Simulation summary

Ta2NbWS8 (space group P3m1), V substituting for Ta (site 2 of 2), 1 in 6 / HSE06 (remark: doubtful: the cells may be in different spin or electronic states, so their differences needn't come from the stated change) / electronic density of states near the Fermi level (within about 0.4 eV) 0.175 states/eV per atom
AgHg2InSe3S (space group Cm) / r2SCAN / avg. distance from S to its 4 NNs 2.549 angstrom / avg. distance from Se to its 4 NNs 2.658 angstrom
Zr2NiCu (space group P21/m), (010) face, slab thickness = 8.3 Å / PET-OMat-S (machine-learned potential) / E_surf 1.74 J/m^2
Sc5Ir4In (space group P4/mmm) / PBEsol / volume 17.5 Å³/atom